Calculated properties

Within rev-vdW-DF2, NH₂_ad on N-term. ε-TaN(101̄1) is found to have a smallest bond length between N of the adsorbate and Ta of the surface of 2.16 Å and a maximum N–H bond distance in the adsorbate of 1.03 Å.